Relaxed structures from a DFT study of the Ga vacancy at the P core of the 30° Shockley partial in GaP (F-43m)

They can include metastable forms and reference structures, such as a clean host or a free molecule. Learned potentials proposed many of the starting structures, and made any amorphous part.

The defect in the dipole's cell (Ga287P288, charge -3), relaxed in r2SCAN:
575
Lattice="20.6184 -18.908 0.9328 19.5518 18.908 -0.8187 0 0 15.4207" pbc="T T T"
P 12.012 9.035 -0.357
Ga 27.62 9.844 -0.268
P 16.514 5.873 -0.191
Ga 18.74 6.658 -0.152
Ga 25.433 6.676 -0.195
P 18.732 9.023 -0.16
P 25.41 9.032 -0.195
Ga 14.253 9.814 -0.234
P 14.285 12.186 -0.202
Ga 23.273 3.528 -0.096
P 23.217 5.887 -0.147
Ga 20.958 9.81 -0.15
P 20.968 12.171 -0.112
Ga 16.527 12.967 -0.126
Ga 23.191 12.963 -0.135
P 23.219 15.319 -0.057
Ga 14.472 0.313 0.039
P 16.594 15.33 -0.039
Ga 18.838 16.132 -0.011
Ga 25.824 -2.745 0.225
Ga 12.512 -2.729 0.316
P 30.427 -3.446 0.385
Ga 10.316 -6.017 0.466
Ga 30.409 -5.836 0.474
P 10.361 -3.722 0.489
P 8.072 -6.731 0.584
Ga 5.878 -2.779 0.703
Ga 32.695 -2.701 0.826
P 5.884 -0.414 0.869
Ga 3.756 0.42 0.956
P 39.644 -0.407 1.067
Ga 37.443 0.395 1.122
P 32.869 -0.353 1.23
P 4.06 2.771 1.159
Ga 6.35 3.524 1.204
P 6.39 5.896 1.314
Ga 33.163 3.608 1.443
P 33.2 5.956 1.48
Ga 8.655 6.641 1.465
Ga 10.894 9.85 1.544
P 10.969 2.651 1.568
P 30.951 2.89 1.609
P 13.148 5.868 1.633
Ga 28.756 6.737 1.615
P 28.742 9.078 1.638
P 9.18 -0.62 1.698
Ga 13.183 3.486 1.68
P 26.556 5.904 1.724
Ga 15.379 6.656 1.72
P 15.379 9.028 1.707
Ga 24.295 9.812 1.741
P 17.701 2.736 1.816
P 24.4 2.748 1.834
Ga 19.92 3.519 1.837
Ga 26.608 3.542 1.775
P 19.873 5.881 1.784
Ga 22.094 6.666 1.78
P 22.074 9.025 1.774
Ga 17.612 9.811 1.764
P 17.635 12.177 1.803
P 24.293 12.165 1.776
Ga 19.866 12.966 1.825
P 28.887 -0.388 1.88
Ga 11.335 0.3 1.906
Ga 24.527 0.389 1.931
P 19.919 15.328 1.91
Ga 22.15 16.13 1.895
P 15.633 -0.408 2.007
P 22.32 -0.404 1.965
Ga 17.831 0.377 1.98
P 18.011 -16.143 2.123
Ga 20.238 -15.347 2.091
P 20.232 -3.545 2.102
Ga 15.765 -2.756 2.137
Ga 22.451 -2.761 2.104
P 20.3 -12.985 2.165
Ga 15.865 -12.178 2.224
Ga 22.536 -12.202 2.172
P 15.868 -9.826 2.247
P 22.553 -9.837 2.2
Ga 24.792 -9.057 2.24
Ga 18.089 -9.042 2.203
P 18.067 -6.687 2.186
P 24.78 -6.691 2.215
Ga 20.288 -5.902 2.169
P 13.577 -3.584 2.238
P 26.973 -3.534 2.193
Ga 29.204 -2.707 2.235
Ga 30.94 0.631 2.241
Ga 13.617 -5.921 2.276
Ga 27.016 -5.897 2.282
Ga 9.198 -2.886 2.344
P 29.28 -9.872 2.379
Ga 11.418 -9.062 2.38
P 11.405 -6.723 2.41
P 31.533 -6.669 2.436
Ga 6.958 -5.956 2.525
Ga 33.785 -5.915 2.647
P 6.975 -3.616 2.583
P 33.84 -3.549 2.735
Ga 7.221 0.363 2.675
Ga 36.106 -2.778 2.829
P 2.718 -0.409 2.885
Ga 0.53 0.401 2.933
P 36.338 -0.418 3.033
Ga 34.146 0.365 3.128
P 7.494 2.701 3.136
P 34.247 2.756 3.329
Ga 9.795 3.411 3.425
P 9.773 5.818 3.435
Ga 32.096 6.728 3.43
Ga 29.883 3.7 3.549
P 29.856 6.022 3.543
Ga 12.009 6.642 3.536
P 12.012 9.033 3.499
Ga 14.252 9.817 3.623
Ga 27.633 9.841 3.586
P 14.336 2.726 3.671
P 27.724 2.76 3.696
Ga 16.566 3.51 3.728
P 16.517 5.878 3.667
P 23.224 5.89 3.706
Ga 18.746 6.661 3.704
Ga 25.44 6.684 3.658
P 18.736 9.027 3.695
P 25.415 9.04 3.659
Ga 20.963 9.815 3.705
P 14.277 12.19 3.656
P 20.979 12.178 3.742
Ga 16.519 12.966 3.733
Ga 23.207 12.97 3.719
Ga 27.8 0.377 3.823
P 21.066 2.742 3.774
Ga 23.277 3.53 3.755
P 16.576 15.33 3.826
P 23.258 15.333 3.794
P 19.003 -0.405 3.898
P 25.605 -0.402 3.897
Ga 14.463 0.367 3.91
Ga 21.201 0.383 3.884
Ga 18.817 16.128 3.85
P 21.332 -16.139 4.015
Ga 23.578 -15.346 4.023
Ga 19.111 -2.761 4.023
P 12.228 -0.428 4.016
Ga 16.904 -15.348 4.068
P 16.963 -12.984 4.135
P 23.645 -12.982 4.105
Ga 19.187 -12.196 4.1
P 19.201 -9.835 4.128
Ga 21.43 -9.05 4.124
P 21.412 -6.69 4.105
Ga 16.954 -5.905 4.118
Ga 23.643 -5.909 4.127
P 16.905 -3.553 4.056
P 23.588 -3.549 4.054
Ga 12.45 -2.77 4.143
Ga 25.814 -2.753 4.086
Ga 25.896 -12.209 4.161
P 25.918 -9.836 4.182
Ga 14.763 -9.052 4.193
P 14.744 -6.708 4.186
P 28.172 -6.667 4.235
P 30.441 -3.443 4.235
P 12.546 -9.842 4.275
Ga 28.166 -9.052 4.279
Ga 10.271 -5.896 4.333
Ga 30.414 -5.835 4.326
P 8.065 -6.719 4.44
P 10.23 -3.521 4.358
Ga 5.944 -2.79 4.553
Ga 32.731 -2.733 4.668
P 6.17 -0.423 4.67
Ga 31.009 0.628 4.722
Ga 3.939 0.393 4.772
P 39.574 -0.409 4.947
Ga 37.378 0.398 5.01
P 4.091 2.76 5.004
P 33.059 -0.41 5.076
Ga 6.363 3.522 5.058
P 6.397 5.895 5.159
Ga 33.184 3.613 5.28
P 33.207 5.96 5.339
Ga 8.655 6.647 5.328
P 30.986 2.873 5.427
Ga 10.895 9.854 5.4
P 10.937 2.663 5.48
P 13.144 5.865 5.5
Ga 28.752 6.744 5.495
P 28.743 9.084 5.503
Ga 13.188 3.484 5.573
Ga 26.6 3.547 5.611
P 19.88 5.885 5.639
P 26.553 5.908 5.58
Ga 15.383 6.654 5.58
Ga 22.101 6.668 5.634
P 15.379 9.026 5.562
P 22.077 9.027 5.629
Ga 17.615 9.81 5.619
Ga 24.298 9.812 5.597
P 24.293 12.166 5.636
P 29.063 -0.337 5.726
P 17.722 2.741 5.676
P 24.394 2.749 5.69
Ga 19.939 3.523 5.693
P 17.639 12.175 5.655
Ga 19.871 12.967 5.677
Ga 22.159 16.136 5.738
P 15.675 -0.41 5.816
P 22.304 -0.406 5.835
Ga 17.871 0.383 5.801
Ga 24.501 0.389 5.812
P 19.928 15.329 5.755
P 17.996 -16.141 5.984
Ga 20.226 -15.344 5.951
P 20.293 -12.982 6.022
Ga 22.529 -12.193 6.03
P 18.07 -6.689 6.049
Ga 20.29 -5.904 6.029
P 20.234 -3.548 5.965
P 26.994 -3.514 6.044
Ga 15.78 -2.765 5.972
Ga 22.452 -2.763 5.964
Ga 11.196 0.35 6.023
Ga 15.871 -12.18 6.081
P 15.873 -9.829 6.112
P 22.552 -9.83 6.055
Ga 18.092 -9.044 6.063
Ga 24.792 -9.048 6.097
P 24.786 -6.681 6.07
Ga 13.624 -5.92 6.112
Ga 27.024 -5.881 6.133
P 13.58 -3.571 6.055
Ga 29.233 -2.675 6.083
P 29.281 -9.869 6.231
Ga 11.422 -9.07 6.206
P 11.413 -6.73 6.21
P 31.53 -6.667 6.292
Ga 6.959 -5.962 6.393
Ga 9.175 -2.882 6.404
Ga 33.781 -5.912 6.512
P 6.958 -3.62 6.476
P 33.826 -3.545 6.613
Ga 36.089 -2.767 6.697
P 2.763 -0.401 6.673
Ga 0.565 0.401 6.738
Ga 7.095 0.403 6.711
P 36.266 -0.402 6.933
P 7.47 2.738 7.013
P 9.173 -0.592 7.082
Ga 34.057 0.423 7.052
P 34.234 2.788 7.196
P 9.765 5.843 7.298
Ga 32.088 6.737 7.286
Ga 9.786 3.445 7.353
Ga 29.89 3.599 7.385
P 29.872 5.956 7.391
Ga 12.008 6.655 7.403
P 12.014 9.043 7.354
Ga 27.624 9.842 7.444
P 14.368 2.734 7.536
P 27.706 2.778 7.542
P 16.528 5.891 7.525
Ga 25.437 6.678 7.516
P 25.413 9.034 7.516
Ga 14.257 9.818 7.479
P 14.286 12.188 7.508
Ga 27.876 0.424 7.618
P 21.066 2.742 7.636
Ga 16.586 3.527 7.587
Ga 23.279 3.531 7.615
P 23.22 5.89 7.564
Ga 18.756 6.669 7.561
P 18.738 9.032 7.551
Ga 20.965 9.816 7.562
P 20.973 12.177 7.599
Ga 16.529 12.968 7.585
Ga 23.197 12.965 7.578
P 25.664 -0.39 7.727
Ga 21.179 0.382 7.746
P 16.594 15.331 7.671
P 23.223 15.323 7.652
Ga 18.839 16.132 7.701
P 12.471 -0.437 7.837
P 18.974 -0.401 7.762
Ga 14.628 0.382 7.753
P 21.341 -16.139 7.86
Ga 16.904 -15.344 7.932
Ga 23.588 -15.347 7.869
P 16.889 -3.546 7.914
P 23.598 -3.542 7.909
Ga 19.099 -2.758 7.878
Ga 25.826 -2.744 7.935
P 16.963 -12.982 7.996
P 23.647 -12.983 7.951
Ga 19.188 -12.195 7.96
Ga 25.897 -12.214 8.014
P 19.205 -9.834 7.986
P 25.918 -9.838 8.033
Ga 14.751 -9.042 8.046
Ga 21.433 -9.048 7.982
P 14.727 -6.692 8.042
P 21.419 -6.688 7.962
Ga 16.943 -5.9 7.974
Ga 23.649 -5.904 7.983
Ga 12.511 -2.796 8.005
P 12.527 -9.818 8.137
Ga 28.161 -9.043 8.129
P 28.167 -6.662 8.087
P 30.426 -3.445 8.094
Ga 10.327 -6.04 8.183
Ga 30.409 -5.834 8.183
P 10.356 -3.731 8.201
P 8.076 -6.73 8.296
Ga 5.883 -2.781 8.423
Ga 32.694 -2.7 8.536
P 5.927 -0.407 8.571
Ga 3.779 0.422 8.658
P 39.643 -0.407 8.782
Ga 37.442 0.395 8.835
P 32.867 -0.353 8.941
P 4.066 2.775 8.867
Ga 6.351 3.534 8.944
P 6.39 5.907 9.021
Ga 33.163 3.609 9.155
P 33.2 5.957 9.194
Ga 8.645 6.68 9.187
P 9.26 -0.583 9.347
P 10.979 2.685 9.329
P 30.951 2.89 9.321
Ga 28.757 6.742 9.327
Ga 10.896 9.861 9.257
Ga 13.201 3.51 9.434
P 13.157 5.887 9.353
P 26.558 5.908 9.436
Ga 15.389 6.668 9.44
P 15.384 9.037 9.42
P 28.745 9.085 9.352
P 17.719 2.745 9.541
P 24.402 2.75 9.547
Ga 26.61 3.545 9.487
P 19.881 5.888 9.497
Ga 22.102 6.673 9.492
P 22.081 9.032 9.486
Ga 17.618 9.817 9.477
Ga 24.302 9.821 9.453
P 17.639 12.182 9.514
P 24.303 12.176 9.487
Ga 19.871 12.97 9.537
P 28.886 -0.387 9.591
Ga 24.529 0.39 9.644
Ga 19.934 3.527 9.552
P 19.926 15.332 9.62
Ga 22.158 16.134 9.61
P 15.667 -0.397 9.729
P 22.321 -0.402 9.68
Ga 17.858 0.386 9.687
P 18.011 -16.143 9.835
Ga 20.237 -15.346 9.803
P 20.233 -3.543 9.816
Ga 22.453 -2.76 9.816
Ga 15.768 -2.75 9.839
Ga 11.397 0.346 9.774
P 20.3 -12.984 9.877
Ga 15.865 -12.178 9.936
Ga 22.535 -12.201 9.886
P 22.554 -9.836 9.912
Ga 18.09 -9.041 9.915
P 18.068 -6.686 9.9
P 24.78 -6.69 9.926
Ga 20.289 -5.901 9.881
P 26.973 -3.533 9.905
Ga 29.205 -2.707 9.946
P 15.869 -9.825 9.962
Ga 24.792 -9.055 9.953
Ga 13.616 -5.895 9.981
Ga 27.016 -5.896 9.993
P 13.571 -3.55 9.956
Ga 30.939 0.632 9.953
P 29.276 -9.845 10.08
Ga 11.42 -9.048 10.097
P 11.406 -6.704 10.136
P 31.534 -6.662 10.145
Ga 9.22 -2.859 10.068
Ga 6.97 -5.943 10.241
P 6.993 -3.598 10.294
Ga 33.787 -5.911 10.358
P 33.84 -3.546 10.445
Ga 7.259 0.403 10.376
Ga 36.107 -2.777 10.54
P 2.743 -0.406 10.591
Ga 0.547 0.401 10.638
P 36.337 -0.417 10.744
Ga 34.145 0.365 10.839
P 7.531 2.731 10.842
P 34.247 2.756 11.039
P 9.766 5.876 11.124
Ga 32.096 6.734 11.141
Ga 9.851 3.485 11.238
P 12.017 9.05 11.209
Ga 29.883 3.702 11.26
P 29.857 6.025 11.254
Ga 12.008 6.662 11.26
Ga 14.256 9.826 11.336
Ga 27.637 9.86 11.298
P 14.338 2.73 11.393
P 27.724 2.761 11.407
Ga 16.551 3.516 11.445
P 16.522 5.885 11.381
P 23.227 5.894 11.418
Ga 18.747 6.667 11.417
Ga 25.443 6.691 11.369
P 18.74 9.032 11.406
P 25.421 9.049 11.37
Ga 20.967 9.82 11.417
P 14.281 12.198 11.366
Ga 16.523 12.971 11.444
Ga 23.213 12.978 11.433
Ga 27.798 0.378 11.535
P 21.067 2.744 11.49
Ga 23.278 3.532 11.469
P 20.985 12.183 11.453
P 16.579 15.333 11.536
P 23.272 15.34 11.505
P 18.995 -0.4 11.619
P 25.603 -0.402 11.611
Ga 14.399 0.35 11.603
Ga 21.195 0.385 11.598
Ga 18.821 16.13 11.56
P 21.336 -16.138 11.724
Ga 23.582 -15.347 11.737
Ga 19.101 -2.756 11.733
Ga 16.905 -15.347 11.779
P 16.963 -12.983 11.847
P 23.648 -12.983 11.815
Ga 19.188 -12.195 11.813
P 19.201 -9.833 11.84
Ga 21.43 -9.049 11.836
P 21.412 -6.689 11.818
Ga 16.948 -5.895 11.827
Ga 23.643 -5.908 11.84
P 16.896 -3.545 11.768
P 23.587 -3.549 11.767
Ga 25.814 -2.754 11.799
Ga 25.9 -12.209 11.88
P 25.92 -9.835 11.893
Ga 14.759 -9.036 11.9
P 14.736 -6.69 11.893
P 28.172 -6.663 11.946
P 30.441 -3.441 11.946
Ga 12.453 -2.615 11.854
P 12.196 -0.299 11.868
P 12.546 -9.835 11.988
Ga 28.166 -9.047 11.994
Ga 30.415 -5.832 12.038
Ga 10.27 -5.825 12.054
P 10.242 -3.446 12.096
P 8.076 -6.698 12.155
Ga 5.962 -2.777 12.275
Ga 32.732 -2.731 12.379
P 6.213 -0.416 12.379
Ga 31.008 0.628 12.434
Ga 3.976 0.392 12.48
P 39.582 -0.408 12.65
Ga 37.384 0.398 12.717
P 4.096 2.759 12.712
P 33.058 -0.41 12.786
Ga 6.372 3.506 12.775
P 6.406 5.888 12.867
Ga 33.184 3.615 12.99
P 33.208 5.961 13.048
Ga 8.664 6.652 13.044
P 10.897 2.505 13.093
P 30.987 2.874 13.137
Ga 10.895 9.857 13.113
P 13.139 5.848 13.203
Ga 28.752 6.749 13.205
P 28.742 9.089 13.213
Ga 13.049 3.44 13.251
Ga 26.6 3.549 13.322
P 19.877 5.884 13.35
P 26.553 5.91 13.291
Ga 15.363 6.65 13.29
Ga 22.098 6.669 13.345
P 15.379 9.026 13.272
P 22.077 9.028 13.34
Ga 17.612 9.81 13.33
Ga 24.298 9.818 13.308
P 24.298 12.171 13.348
P 29.063 -0.338 13.437
P 17.71 2.739 13.388
P 24.394 2.749 13.402
Ga 19.925 3.521 13.405
P 17.64 12.176 13.365
Ga 19.872 12.968 13.387
Ga 22.164 16.137 13.448
P 15.638 -0.402 13.53
P 22.297 -0.406 13.549
Ga 17.828 0.378 13.517
Ga 24.496 0.389 13.524
P 19.931 15.331 13.465
P 17.998 -16.141 13.693
Ga 20.229 -15.344 13.661
P 20.296 -12.982 13.732
Ga 22.532 -12.194 13.741
Ga 20.285 -5.901 13.739
P 20.226 -3.545 13.676
Ga 22.445 -2.762 13.675
Ga 15.75 -2.748 13.68
Ga 15.87 -12.174 13.789
P 15.87 -9.822 13.819
P 22.554 -9.831 13.766
Ga 24.795 -9.05 13.809
Ga 18.09 -9.038 13.773
P 18.064 -6.683 13.759
P 24.787 -6.683 13.781
Ga 13.613 -5.881 13.817
Ga 27.026 -5.884 13.848
P 13.555 -3.545 13.76
P 26.995 -3.516 13.757
Ga 29.233 -2.675 13.794
P 29.281 -9.864 13.945
Ga 11.418 -9.051 13.913
P 11.407 -6.71 13.916
P 31.531 -6.663 14.004
Ga 6.963 -5.937 14.105
Ga 33.782 -5.91 14.224
P 6.985 -3.601 14.191
Ga 9.179 -2.735 14.165
P 33.828 -3.544 14.324
Ga 36.09 -2.766 14.407
P 2.77 -0.4 14.375
Ga 0.571 0.401 14.442
Ga 7.146 0.343 14.466
P 36.269 -0.401 14.64
P 7.46 2.711 14.719
Ga 34.06 0.423 14.76
P 9.254 -0.483 14.889
P 34.236 2.788 14.905
Ga 9.807 3.378 14.918
P 9.764 5.809 15.001
Ga 32.088 6.738 14.993
Ga 29.89 3.599 15.094
P 29.872 5.956 15.099
Ga 11.995 6.641 15.093
P 14.319 2.695 15.21
Ga 27.875 0.424 15.328
P 21.059 2.739 15.345
P 27.706 2.777 15.251
Ga 16.528 3.501 15.284
P 12.324 -0.465 15.386
P 25.663 -0.391 15.436
P 18.955 -0.401 15.474
Ga 21.162 0.38 15.459
P 21.343 -16.14 15.569
Ga 23.591 -15.351 15.577
Ga 16.905 -15.343 15.641
P 16.876 -3.542 15.621
P 23.596 -3.543 15.618
Ga 19.085 -2.756 15.589
P 16.963 -12.981 15.704
P 23.651 -12.986 15.661
Ga 19.188 -12.194 15.669
Ga 25.905 -12.221 15.72
P 19.204 -9.833 15.694
P 25.921 -9.844 15.745
Ga 21.433 -9.048 15.691
P 14.72 -6.686 15.744
P 21.417 -6.687 15.671
Ga 16.935 -5.893 15.684
Ga 23.647 -5.904 15.693
P 12.526 -9.817 15.839
Ga 28.165 -9.053 15.847
Ga 14.747 -9.035 15.753
P 28.169 -6.669 15.803
